Calculated properties

Compound & Space group & System & Theory & Remark & Total (electronic + ionic) dielectric constant & experiment \\
\hline
YScIn$_2$N$_4$ & P$\bar{4}$2m, #111 & - & GGA-PBEsol & doubtful & 12.5 & - \\
KAlS$_2$ & P$\bar{4}$m2, #115 & - & GGA-PBEsol & - & 6.7 & - \\
AlInN2 & P-4m2 & - & GGA-PBEsol & doubtful & 10.9 & - \\
Na$_3$TaSSe$_3$ & R3m, #160 & - & r²SCAN & - & 3.2 & - \\
MgZn$_2$CdS$_3$Se & Cm, #8 & - & GGA-PBEsol & - & 9.0 & - \\
Cs$_2$NaInBr$_2$Cl$_4$ & I4/mmm, #139 & - & r²SCAN & - & 8.0 & - \\
CdS & R3m, #160 & - & r²SCAN & - & 9.0 & CdS (hexagonal, P63mc): static permittivity = 8.9 (single crystal) \\
CsNbO$_3$ & P4mm, #99 & - & r²SCAN & - & 31.6 & - \\
CsRbSiH$_6$ & F$\bar{4}$3m, #216 & - & LDA & - & 6.0 & - \\
SrCaZn2Cl8 & I-4 & +5.4% shear strain between [001] and [110] & GGA-PBEsol & - & 9.6 & - \\
ZnAlAsS & R3m, #160 & +2% (10$\bar{1}$0) biaxial strain & GGA-PBEsol & doubtful & 11.1 & - \\
beta-Al$_2$TiO$_5$ & Cmcm, #63 & uniaxial ε_[010] = +2.4%, ε$_⊥$ = 0 & r²SCAN & - & 15.7 & - \\